First-principles data

With PET-OMat-S (machine-learned potential), we obtain for La2Zn6SiGe [Amm2] a heat of formation of -0.5 eV/atom. Calculations on Pd₂AuTe₆ [P3̄1m] (P3̄1m ordered phase, 33% dissimilar pairs) with HSE (remark: doubtful: it includes the strain energy of another functional's geometry) yield a heat of formation of -0.3 eV/atom.